First-principles data

Q: What does DFT (r2SCAN) give for Cl substituting for S in Na3VO3S (R3c) (1 in 4)?
A: The lattice constant a is 8.544 Å, the lattice constant c is 12.03 Å, the mean distance from the doped site to its nearest neighbour is 2.345 Å and the change in volume per atom is 0.145 %.

Q: What does r2SCAN-L give for a neutral copper monovacancy in MgZr₄Cu (P4/mmm) (periodic cell with 24 atoms)?
A: The density of states within about 0.4 eV of the Fermi level is 0.847 states/eV per atom.